Pd₂Zr₄O (space group Fd-3m), substitutional C impurity at the O site, 1 in 4 by SevenNet-l3i5 (machine-learned potential) → ΔE_sub 3.85 eV
ordered Ge₀.₃₇₅Si₀.₆₂₅ (space group R3m), substitutional Al impurity at the Ge site (site 2 of 3), 1 in 12 by PET-MAD-S 1.6 (machine-learned potential) → ΔE_sub 0.46 eV
Al₂NiPt (space group I4/mmm), substitutional Ga impurity at the Pt site, 1 in 8 by r²SCAN+SOC (remark: doubtful: it includes the strain energy of another functional's geometry) → ΔE_sub 2.52 eV
γ-Ge3N4 (space group Fd-3m), C substituting for N, 1 in 16 by PBE+D3(BJ) (remark: doubtful: it includes the strain energy of another functional's geometry) → ΔE_sub 3.19 eV
ordered Ga₀.₅Al₀.₅N (space group R3m), substitutional Cd impurity at the Al site, 1 in 7 by SevenNet-l3i5+D3(BJ) (machine-learned potential) → ΔE_sub 5.18 eV
Ca2GeO4 (space group P21/c), Cl substituting for O (site 2 of 4), 1 in 16 by r2SCAN (remark: doubtful: it includes the strain energy of another functional's geometry) → ΔE_sub 3.66 eV
ordered Zr₀.₅Ti₀.₅N (space group P3m1), substitutional W impurity at the Zr site, 1 in 9 by LAK (remark: doubtful: it includes the strain energy of another functional's geometry) → ΔE_sub 2.87 eV
In6Ga2PAs7 (space group Pm), Mg substituting for Ga (next to 3 As and 1 P), 1 in 4 by PBEsol → ΔE_sub 0.23 eV
WTaSe₄ (space group P-6m2), substitutional P impurity at the Se site (next to 3 Ta), 1 in 16 by rev-vdW-DF2 → ΔE_sub 1.29 eV
NbTaO₅ (space group Pm), substitutional Zr impurity at the Nb site, 1 in 4 by PBE → ΔE_sub -0.17 eV
ordered Ga₀.₂₅Al₀.₇₅P₀.₂₅Sb₀.₅As₀.₂₅ (space group Pm), substitutional Sn impurity at the Sb site (next to 4 Al), 1 in 8 by PBEsol → ΔE_sub 1.08 eV
TiSi3O8 (space group Immm), N substituting for O (site 2 of 3), 1 in 24 by SevenNet-0 (machine-learned potential) → ΔE_sub 4.75 eV
Cs₂FI (space group P4/mbm), substitutional S impurity at the I site, 1 in 8 by PBEsol → ΔE_sub 2.59 eV
CaCH₂O₃Cl (space group C2/m), substitutional Mg impurity at the Ca site, 1 in 4 by vdW-DF-cx (remark: doubtful: it includes the strain energy of another functional's geometry) → ΔE_sub 2.07 eV
Ga2AlP2As (space group P3m1), Mg substituting for Al, 1 in 4 by MACE-MPA-0 (machine-learned potential) → ΔE_sub 0.62 eV
GaIn₂P₃ (space group P3m1), substitutional Pb impurity at the In site (site 2 of 2), 1 in 8 by BLYP+D3 (remark: doubtful: it includes the strain energy of another functional's geometry) → ΔE_sub 1.21 eV